DFT results

Zr3TiPb2N2 (P3m1) by r²SCAN -> shear modulus 70 GPa, modulus of elasticity 178 GPa
Al31WO48 (R3) by r²SCAN -> shear modulus 155 GPa, modulus of elasticity 386 GPa
Rb2B2Se7 (C2/c) by r²SCAN -> shear modulus 7 GPa, modulus of elasticity 19 GPa
spinel TiS2 by r²SCAN -> shear modulus 34 GPa, modulus of elasticity 85 GPa
HfTeO5 (P21/c) by r²SCAN -> shear modulus 74 GPa, modulus of elasticity 186 GPa
Sc5Ge3 (P63/mcm) by r²SCAN+rVV10 -> shear modulus 75 GPa, modulus of elasticity 177 GPa
Ga3Ni13Ge6 (P3_121) by r²SCAN -> shear modulus 69 GPa, modulus of elasticity 184 GPa
In2Rh3Y (P-3m1) by r²SCAN -> shear modulus 61 GPa, modulus of elasticity 161 GPa
InAuLi6 (R-3m) by r²SCAN+rVV10 -> shear modulus 10 GPa, modulus of elasticity 28 GPa
TiNi2Si (Fm-3m) by r²SCAN -> shear modulus 41 GPa, modulus of elasticity 115 GPa
Zr8C3N4 (C2/m) by PBEsol -> shear modulus 159 GPa, modulus of elasticity 387 GPa
TlBSe3 (Cc) by r²SCAN -> shear modulus 10 GPa, modulus of elasticity 26 GPa
ZnGdGe (P6_3/mmc) by r²SCAN -> shear modulus 60 GPa, modulus of elasticity 146 GPa
MnCd8Hg3Te12 (P1) by r²SCAN+rVV10 -> shear modulus 13 GPa, modulus of elasticity 36 GPa
Hf3Te4 (C2/m) by LDA -> shear modulus 43 GPa, modulus of elasticity 109 GPa
TiZr3Ba4O12 (Im-3m) by r²SCAN -> shear modulus 104 GPa, modulus of elasticity 259 GPa